Calculated properties

At the the relaxation of a second structure type (r2SCAN) level, half-Heusler YNiBi shows a change in DFT band gap on transformation to the ZrBeSi-type structure of -0.31 eV and a relative volume change on going to the ZrBeSi-type phase of -0.5 %.
At the the relaxation of a second structure type (r2SCAN) level, MgCuAs [F-43m] shows a change in DFT band gap on transformation to the ZrBeSi-type structure of 0.00 eV and a relative volume change on going to the ZrBeSi-type phase of 0.8 %.
At the the relaxation of a second structure type (r2SCAN) level, LiZnSb [F-43m] shows a change in DFT band gap on transformation to the ZrBeSi-type structure of -0.33 eV and a relative volume change on going to the ZrBeSi-type phase of 5.7 %.
At the the relaxation of a second structure type (r2SCAN) level, half-Heusler LiMgSb shows a change in DFT band gap on transformation to the ZrBeSi-type structure of -1.53 eV and a relative volume change on going to the ZrBeSi-type phase of -8.7 %.
At the the relaxation of a second structure type (r2SCAN) level, LiAlSi [F-43m] shows a change in DFT band gap on transformation to the ZrBeSi-type structure of -0.31 eV and a relative volume change on going to the ZrBeSi-type phase of -8.2 %.
According to the relaxation of a second structure type (r2SCAN), ZrPtPb [F-43m] has a change in DFT band gap on transformation to the ZrBeSi-type structure of -0.95 eV and a relative volume change on going to the ZrBeSi-type phase of -7.2 %.
According to the relaxation of a second structure type (r2SCAN), half-Heusler ScAuPb has a change in DFT band gap on transformation to the ZrBeSi-type structure of -0.15 eV and a relative volume change on going to the ZrBeSi-type phase of -7.3 %.
According to the relaxation of a second structure type (r2SCAN), half-Heusler ZrRhBi has a change in DFT band gap on transformation to the ZrBeSi-type structure of -1.14 eV and a relative volume change on going to the ZrBeSi-type phase of -10.0 %.
According to the relaxation of a second structure type (r2SCAN), MgPdTe [F-43m] has a change in DFT band gap on transformation to the ZrBeSi-type structure of 0.00 eV and a relative volume change on going to the ZrBeSi-type phase of -0.3 %.
At the the relaxation of a second structure type (r2SCAN) level, ZrRhAs [F-43m] shows a change in DFT band gap on transformation to the ZrBeSi-type structure of -1.48 eV and a relative volume change on going to the ZrBeSi-type phase of -5.9 %.
At the the relaxation of a second structure type (r2SCAN) level, half-Heusler ZrRhSb shows a change in DFT band gap on transformation to the ZrBeSi-type structure of -1.3 eV and a relative volume change on going to the ZrBeSi-type phase of -10.4 %.